Within HSE06, Hf3MoRu2 (space group P4/mmm) is found to have a stiffness matrix element C33 of 358.0 GPa, a stiffness matrix element C44 of 85.28 GPa, a VRH Poisson's ratio of 0.302, a longitudinal wave speed cL in a polycrystal of 4.864 km/s, a polycrystalline transverse sound velocity of 2.590 km/s and a ΘD (elastic) of 333.5 K.

Zr4InB2S (space group P-6m2) was studied in PBEsol, where its stiffness matrix element C33 equals 218.4 GPa, its stiffness matrix element C44 equals 76.99 GPa, its VRH Poisson's ratio equals 0.241, its longitudinal wave speed cL in a polycrystal equals 5.972 km/s, its polycrystalline transverse sound velocity equals 3.487 km/s and its ΘD (elastic) equals 442.7 K.

Bi4P2Se3 (space group P-3m1) was studied in LDA, where its stiffness matrix element C33 equals 71.70 GPa, its stiffness matrix element C44 equals 45.17 GPa and its VRH Poisson's ratio equals 0.225.

Within HSE06, Cu3MoTi4 (space group P4mm) is found to have a stiffness matrix element C33 of 190.7 GPa, a stiffness matrix element C44 of 68.46 GPa, a VRH Poisson's ratio of 0.339, a longitudinal wave speed cL in a polycrystal of 5.611 km/s, a polycrystalline transverse sound velocity of 2.768 km/s and a ΘD (elastic) of 378.0 K.

Al3As5In2 (space group I-4m2) was studied in r2SCAN, where its stiffness matrix element C33 equals 100.9 GPa, its stiffness matrix element C44 equals 48.77 GPa, its VRH Poisson's ratio equals 0.268, its calculated Vickers hardness (empirical relation) equals 5.695 GPa, its longitudinal wave speed cL in a polycrystal equals 5.106 km/s and its polycrystalline transverse sound velocity equals 2.875 km/s.

TiWSi2C4 (space group P3m1) was studied in PBEsol, where its stiffness matrix element C33 equals 389.6 GPa, its stiffness matrix element C44 equals 39.50 GPa, its VRH Poisson's ratio equals 0.342, its longitudinal wave speed cL in a polycrystal equals 7.132 km/s, its polycrystalline transverse sound velocity equals 3.496 km/s and its ΘD (elastic) equals 517.9 K.

AsAuN2Ti4 (space group P-6m2) was studied in PBEsol, where its stiffness matrix element C33 equals 340.1 GPa, its stiffness matrix element C44 equals 91.95 GPa, its VRH Poisson's ratio equals 0.311, its longitudinal wave speed cL in a polycrystal equals 6.172 km/s, its polycrystalline transverse sound velocity equals 3.232 km/s and its ΘD (elastic) equals 460.4 K.

GaNaO4Zn2 (space group I-42m) was studied in PBEsol, where its stiffness matrix element C33 equals 109.6 GPa, its stiffness matrix element C44 equals 62.60 GPa, its maximum zone-centre vibrational frequency of the computational cell equals 629.7 cm-1, its VRH Poisson's ratio equals 0.362, its longitudinal wave speed cL in a polycrystal equals 5.749 km/s and its polycrystalline transverse sound velocity equals 2.673 km/s.

Within HSE03+SOC, Rb4SSe (space group P4/mmm) is found to have a stiffness matrix element C33 of 28.42 GPa, a stiffness matrix element C44 of 6.36 GPa, a VRH Poisson's ratio of 0.295, a longitudinal wave speed cL in a polycrystal of 2.913 km/s, a polycrystalline transverse sound velocity of 1.571 km/s and a ΘD (elastic) of 150.8 K.

Within HSE06, Hf2Mo (space group P-3m1) is found to have a stiffness matrix element C33 of 226.5 GPa, a stiffness matrix element C44 of 44.05 GPa, a VRH Poisson's ratio of 0.359, a longitudinal wave speed cL in a polycrystal of 3.967 km/s, a polycrystalline transverse sound velocity of 1.860 km/s and a ΘD (elastic) of 231.0 K.

Within optB88-vdW, BiCa2Li2Sb (space group P-6m2) is found to have a stiffness matrix element C33 of 48.96 GPa, a stiffness matrix element C44 of 31.83 GPa, a VRH Poisson's ratio of 0.177, a longitudinal wave speed cL in a polycrystal of 4.047 km/s, a polycrystalline transverse sound velocity of 2.535 km/s and a ΘD (elastic) of 283.2 K.

Within HSE06, ZrCo2BSi (space group I4mm) is found to have a stiffness matrix element C33 of 351.7 GPa, a stiffness matrix element C44 of 171.4 GPa, a VRH Poisson's ratio of 0.221, a longitudinal wave speed cL in a polycrystal of 7.787 km/s, a polycrystalline transverse sound velocity of 4.663 km/s and a ΘD (elastic) of 679.3 K.

Within PBEsol, Ga2PdRu (space group P4/mmm) is found to have a stiffness matrix element C33 of 270.9 GPa, a stiffness matrix element C44 of 80.64 GPa, a VRH Poisson's ratio of 0.343, a longitudinal wave speed cL in a polycrystal of 5.270 km/s, a polycrystalline transverse sound velocity of 2.579 km/s and a ΘD (elastic) of 360.1 K.

Within HSE06+D3(BJ), ZrPt2Se6 (space group P-3m1) is found to have a stiffness matrix element C33 of 57.26 GPa, a stiffness matrix element C44 of 36.85 GPa and a VRH Poisson's ratio of 0.214.

In2LaMgZn (space group I4mm) was studied in PBEsol, where its stiffness matrix element C33 equals 78.03 GPa, its stiffness matrix element C44 equals 42.88 GPa, its direction-averaged ωp equals 3.826 eV, its basal-plane Drude plasma energy ħω_p equals 4.366 eV, its c-axis Drude plasma frequency equals 2.404 eV and its mean ρ0 × λ over crystal directions equals 24.28 10⁻¹⁶ Ω m².

Within PBEsol, SrCa2LaNi (space group P4/mmm) is found to have a stiffness matrix element C33 of 66.33 GPa, a stiffness matrix element C44 of 19.14 GPa, a direction-averaged ωp of 2.647 eV, a basal-plane Drude plasma energy ħω_p of 2.438 eV, a c-axis Drude plasma frequency of 3.022 eV and a mean ρ0 × λ over crystal directions of 26.86 10⁻¹⁶ Ω m².

Within PBEsol, Cu3Sc4 (space group R-3m) is found to have a stiffness matrix element C33 of 118.4 GPa, a stiffness matrix element C44 of 34.54 GPa, a VRH Poisson's ratio of 0.336, a longitudinal wave speed cL in a polycrystal of 4.945 km/s, a polycrystalline transverse sound velocity of 2.460 km/s and a ΘD (elastic) of 312.2 K.

AlAsGa2N2 (space group P3m1) was studied in PBEsol, where its stiffness matrix element C33 equals 235.5 GPa, its stiffness matrix element C44 equals 25.37 GPa, its VRH Poisson's ratio equals 0.339, its calculated Vickers hardness (empirical relation) equals 6.330 GPa, its longitudinal wave speed cL in a polycrystal equals 5.720 km/s and its polycrystalline transverse sound velocity equals 2.825 km/s.

Within PBEsol, NbPd6Sb (space group P4/mmm) is found to have a stiffness matrix element C33 of 280.7 GPa, a stiffness matrix element C44 of 93.94 GPa, a VRH Poisson's ratio of 0.339, a longitudinal wave speed cL in a polycrystal of 5.018 km/s, a polycrystalline transverse sound velocity of 2.479 km/s and a ΘD (elastic) of 332.7 K.

Br6CdCsSc (space group P312) was studied in PBEsol, where its stiffness matrix element C33 equals 14.30 GPa, its stiffness matrix element C44 equals 5.08 GPa, its VRH Poisson's ratio equals 0.340, its longitudinal wave speed cL in a polycrystal equals 2.323 km/s, its polycrystalline transverse sound velocity equals 1.143 km/s and its ΘD (elastic) equals 113.8 K.

Within HSE06, BaCaCu2Ag2 (space group P-3m1) is found to have a stiffness matrix element C33 of 35.34 GPa, a stiffness matrix element C44 of 19.07 GPa, a VRH Poisson's ratio of 0.322, a longitudinal wave speed cL in a polycrystal of 3.186 km/s, a polycrystalline transverse sound velocity of 1.634 km/s and a ΘD (elastic) of 186.3 K.

Within PBEsol, ScMo2B6 (space group P6/mmm) is found to have a stiffness matrix element C33 of 368.2 GPa, a stiffness matrix element C44 of 224.4 GPa, a VRH Poisson's ratio of 0.219, a longitudinal wave speed cL in a polycrystal of 9.277 km/s, a polycrystalline transverse sound velocity of 5.562 km/s and a ΘD (elastic) of 887.4 K.

Within LDA, K2InH5 (space group P4/mmm) is found to have a stiffness matrix element C33 of 76.85 GPa, a stiffness matrix element C44 of 12.23 GPa, a VRH Poisson's ratio of 0.250, a longitudinal wave speed cL in a polycrystal of 3.846 km/s, a polycrystalline transverse sound velocity of 2.220 km/s and a ΘD (elastic) of 291.9 K.

Within PBEsol, Cl6CsSnTl (space group P312) is found to have a stiffness matrix element C33 of 10.86 GPa, a stiffness matrix element C44 of 5.22 GPa, a VRH Poisson's ratio of 0.404, a longitudinal wave speed cL in a polycrystal of 2.129 km/s, a polycrystalline transverse sound velocity of 0.853 km/s and a ΘD (elastic) of 86.76 K.